Within RPBE//rev-vdW-DF2, OH* → H* + O* on O-precovered Rh(211) (7.5 O atoms/nm²) (simulation cell of 1.07 nm² in the surface plane) is found to have an activation energy (E_a) relative to the adsorbed reactant state of 1.25 eV, a transition-state energy relative to the separately adsorbed products of 0.32 eV and a coverage-induced shift of the transition-state energy from its clean-surface value, both relative to the gas phase of 0.72 eV. Within rev-vdW-DF2, the decomposition step of surface-bound cyclic CCHCHCHCHCH to cyclic CCCHCHCHCH plus adsorbed H on Mo(110) (remark: this method missed its lab check) is found to have an activation energy (E_a) relative to the adsorbed reactant state of 0.86 eV.